Calculated properties

## Pu(HF2)F3 (#15)
HSE results
calculated smallest valence-to-conduction band separation at the same k-point: 3.94 eV